Calculated properties

Compound; Space group; Case; Theory; Remark; Highest zone-center phonon frequency [cm⁻¹]
Li2H6PtO6; P-3, no. 147; (0001) plane strained biaxially by -2.25%, remaining dimensions unchanged; HSE06+D3; without LO-TO splitting; 3662